r2SCAN run on tetragonal Al3Co2Cu (P4/mmm) finished: atomic volume = 11.8 Å³/atom
PBEsol run on monoclinic silver difluoride (P2_1/c), -0.5% biaxial strain in the (001) plane finished: cell parameter a = 3.606 Å, cell length b = 5.081 Å, lattice parameter c = 5.860 Å, mass density = 5.402 g/cm3, mean nearest-neighbour distance = 2.074 Å, d_min(Ag–first shell) = 2.074 Å; vs experiment: unstrained AgF2 (orthorhombic, Pbca): density = 5.942 g/cm³
TM run on Ta2CoAl3 (R-3m) finished: formation energy per atom = -0.42 eV atom⁻¹
BEEF-vdW run on trigonal Cu2CaTe2 (P-3m1) finished: formation energy per atom = -0.62 eV atom⁻¹
rVV10 run on Bi2S3 (P21/c) (remark: doubtful: it relaxed to a cell whose proportions differ from the given one's by over 8%) finished: min. optical phonon freq. at Γ (imag. as negative) = 11.13 cm-1
PBEsol run on monoclinic Al2Cs2Sb2S (C2/m) (remark: doubtful) finished: low-frequency dielectric constant = 11.6
r2SCAN run on marcasite-type iron diselenide finished: maximum distance from Fe to its first-shell neighbors = 2.377 Å
r2SCAN run on Hf2Zn2Sn (Cmmm) finished: electron-phonon coupling strength λ = 0.350, electron MFP at 300 K = 5.877 nm